Computed values

We ran PET-MAD-S 1.6 (machine-learned potential) on LiHg2TlS4 (space group I-42m, #121) and found that its mean atomic volume is 25.0 Å³/atom.